Calculations on dissociation of adsorbed Ir(acac)(CO)2 into Ir(CO)2* and acac* on iridium(211) bearing a CO precoverage of 7.7 nm⁻² (1.82 nm² cell, acac: acetylacetonate) with harmonic transition-state theory on optB88-vdW//rev-vdW-DF2 (remark: the same calculation in rev-vdW-DF2 missed its lab check on clean surfaces' barriers; an adsorbed state may be short-lived; it may split as it lands; may be too fast, as any rise to the separated fragments isn't counted) yield a log10 of the forward rate constant in s⁻¹ (200 °C) of 11.7, a log10 of the forward rate constant in s⁻¹ (300 °C) of 12.1 and a log10 of the forward rate constant in s⁻¹ (400 °C) of 12.3.

Calculations on the reaction MoCp2Cl2* → Mo(cyclo[CCHCHCHCH])CpCl2* + H* on Mo(110) precovered with 14.3 Al per nm² (periodic surface cell of 1.75 square nanometres) with harmonic transition-state theory on rev-vdW-DF2 (remark: this method missed its lab check on clean surfaces' barriers; may be too fast, as any rise to the separated fragments isn't counted) yield a log10 of the forward rate constant in s⁻¹ (200 °C) of 7.8, a log10 of the forward rate constant in s⁻¹ (300 °C) of 8.5, a log10 of the forward rate constant in s⁻¹ (400 °C) of 9.0 and a log10 of the reaction probability per collision from the gas (300 °C) of 0.0.

Calculations on the dissociation of adsorbed HCOOH into adsorbed HCOO and H on F-precovered Ru(0001) (11.8 F atoms per nm²) (periodic surface cell of 1.02 square nanometres) with harmonic transition-state theory on RPBE//rev-vdW-DF2 yield a log10 of the forward rate constant in s⁻¹ (200 °C) of -8.4, a log10 of the forward rate constant in s⁻¹ (300 °C) of -4.8, a log10 of the forward rate constant in s⁻¹ (400 °C) of -2.2, a log10 of the backward rate constant in s⁻¹ (300 °C, per site at unit coverages) of 8.5 and a log10 of the reaction probability per collision from the gas (300 °C, if the layer doesn't block it) of -18.1.

Calculations on the reaction of 1,3-cyclohexadiene (chd*) to cyclo[CH2CHCHCHCHCH]* + H* on Cl-covered Rh(111) with 6.0 Cl per nm² (1.01 nm² cell, chd: 1,3-cyclohexadiene) with harmonic transition-state theory on rev-vdW-DF2 (remark: this method missed its lab check on clean surfaces' barriers; the layer rearranges into a higher form than its reference, and a lower one may exist; may be too fast, as any rise to the separated fragments isn't counted) yield a log10 of the forward rate constant in s⁻¹ (200 °C) of 11.7, a log10 of the forward rate constant in s⁻¹ (300 °C) of 11.9 and a log10 of the forward rate constant in s⁻¹ (400 °C) of 12.1.